DFT results

1. orthorhombic ScSbTe$_3$ in Pnma, #62: HSE06 computed band gap 1.16 eV
2. chalcopyrite AgAlTe$_2$, temperature: 300, grain: 20, mass of: Ag, mass: 6.9: Boltzmann equation in the hybrid HSE06, with Ag's mass set to 6.9 mean lattice thermal conductivity in grains of 20 nm at 300 K by the Boltzmann equation in HSE06, with one element's mass changed 1.50 W/(m K)
3. monoclinic Y$_6$BeSe$_5$ in C2/m, #12, (10$\bar{1}$)-oriented surface: r2SCAN surface energy 0.70 J/m²
4. orthorhombic AuSi in Pnma, #62: r2SCAN volume 18.8 Å³ per atom
5. orthorhombic CaTa$_2$O$_6$ in Pbcn, #60, (010)-oriented surface: r2SCAN surface energy 1.08 J/m²
6. trigonal Ta$_4$MoFe in P$\bar{3}$m1, #164: r2SCAN formation energy 0.06 eV per atom
7. monoclinic Cu$_2$HgGeTe$_3$S in Cm, #8: HSE06 computed least direct gap 0.50 eV
8. tetragonal Cd$_2$SiTe$_4$ in I$\bar{4}$2m, #121, (101)-oriented surface: r²SCAN+rVV10 ionization energy 5.51 eV
9. cubic Cu$_6$SnWS$_8$ in F$\bar{4}$3m, #216: r2SCAN magnetic moment 0.00 μB per atom
10. SrW4O12 in Im-3m: Boltzmann equation in r²SCAN (remark: without scattering by electrons; metallic, and in good metals electrons carry most of the heat; the lattice part leaves out scattering by electrons, so may be too high) ratio of the best direction's lattice thermal conductivity to the worst's at 300 K by the Boltzmann equation in r2SCAN 1.00, lattice thermal conductivity in its worst direction at 300 K by the Boltzmann equation in r2SCAN 18.95 W/(m K), mean lattice thermal conductivity at 300 K by the Boltzmann equation in r2SCAN 18.95 W/(m K), mean lattice thermal conductivity in r2SCAN at 300 K in grains of 20 nm 8.87 W/(m K)
11. tetragonal Au$_4$GeO$_4$ in P4$_2$/n, #86: strained cells' stresses (r²SCAN) longitudinal modulus, as AMSET was given it 100 GPa
12. LiMg3Ga3 in Cmcm, (114) surface: r2SCAN surface energy 0.66 J/m²
13. orthorhombic SrHfO$_3$ in Pnma, #62: r²SCAN+rVV10 bulk modulus 171 GPa
14. orthorhombic Y$_2$Ga in Pnma, #62: r²SCAN+rVV10 bulk modulus 57 GPa
15. orthorhombic Ni$_2$Mn$_3$O$_8$ in Pmn2$_1$, #31: r²SCAN+U (remark: with a line 95% as strong at 476 cm⁻¹) frequency of the strongest infrared line 523 cm⁻¹
16. monoclinic CaGeN in C2/m, #12: r2SCAN density 4.07 g/cm³, energy above competing phases 274 meV/atom, cohesive energy 4.12 eV/atom
17. RbB6 in Pm-3m: r2SCAN density 3.22 g/cm³, energy above competing phases -9 meV/atom, cohesive energy 5.42 eV/atom, states at Fermi level 0.19 per eV per atom
18. TlPb2Se3 in P-3m1: r²SCAN+rVV10 spin polarisation of the current, negative for the minority spin 0.00 %, root-mean-square Fermi velocity 5.36 10⁵ m/s, lowest plasma frequency of any direction 3.58 eV, resistivity times mean free path 21.7 10⁻¹⁶ Ω m², resistivity times mean free path, along the best axis 21.5 10⁻¹⁶ Ω m², resistivity times mean free path, along the worst axis 21.8 10⁻¹⁶ Ω m²
19. monoclinic Bi$_2$TeO$_6$ in P2$_1$/c, #14, (111)-oriented surface: r2SCAN surface energy 0.90 J/m²
20. ZnInAsTe in R3m: r²SCAN's bands fitted to HSE06's (with spin-orbit coupling) band gap of the bands used, in HSE06 with spin-orbit coupling 0.71 eV
21. rhombohedral KPd$_2$O$_3$ in R$\bar{3}$m, #166: HSE06 formation energy -0.83 eV per atom
22. orthorhombic CaYCu$_3$ in Cmcm, #63: isotropic Eliashberg theory in r²SCAN superconducting temperature by isotropic Eliashberg theory in r2SCAN, with any correction for spin-orbit coupling 0.8 K
23. rhombohedral ZrNb$_3$C$_4$ in R$\bar{3}$m, #166: r2SCAN depth of absorption at 30.4 nm by TDDFT 7.0 nm, depth of absorption at 58.4 nm by TDDFT 6.5 nm, reflectance at 30.4 nm by TDDFT 3.34 %, reflectance at 58.4 nm by TDDFT 33.2 %
24. hexagonal Ti$_2$Cr$_3$Si in P6$_3$/mmc, #194: r2SCAN bulk modulus 200 GPa
25. chalcopyrite-type NaPN$_2$: r²SCANh computed band gap 6.10 eV
26. tetragonal ZnIn$_2$Te$_4$ in I$\bar{4}$, #82: strained cells' stresses (r²SCAN) longitudinal modulus, as AMSET was given it 52 GPa
27. perovskite YGaO$_3$ in Pnma, #62: r2SCAN magnetic moment 0.00 μB per atom
28. cubic Mn$_3$SnH in Pm$\bar{3}$m, #221, j: 0.3, double counting: fixed, bands: r2scan, kelvin: 600: r²SCAN+DMFT at 600 K with J = 0.3 eV and a fixed double counting resistivity's change with a tenth of the assumed scattering rate 24 %, paramagnet's electronic thermal conductivity at 600 K by DMFT 14.3 W/(m K)
29. rhombohedral Ge$_2$Se$_3$ in R$\bar{3}$m, #166: HSE06+D3 share of the heat-carrying phonons' scattering that is by four-phonon collisions at 300 K by the Boltzmann equation in HSE06 5.8 %, free path beyond which half of the heat is carried at 300 K by the Boltzmann equation in HSE06 10.2 nm
30. tetragonal HfCo$_2$Si$_2$ in I4/mmm, #139: r2SCAN width of the hyperbolic range of photon energy 0.00 eV, chroma C* 4, lightness L* 73, redness a* 1, yellowness b* 4, least plasma energy over polarisations 3.77 eV
31. hexagonal Mg$_2$PtSi in P6$_3$/mmc, #194: r2SCAN formation energy -0.66 eV per atom
32. orthorhombic CsAuO$_2$ in Cmcm, #63: r2SCAN formation energy -0.89 eV per atom